Computed values

## V$_2$Fe$_2$Co (Cmcm)
r2SCAN with spin–orbit coupling results
spin magnetisation: 0.85 T

## CeNpN$_2$Te (I4mm)
r2SCAN shifted to the HSE06 gap results
refractive index at long wavelengths: 3.57
electronic permittivity: 12.7
refractive index at 589 nm: 3.40
birefringence at long wavelengths: 0.356
birefringence at 589 nm: 0.317
onset of direct absorption at 1 per μm: 1.39 eV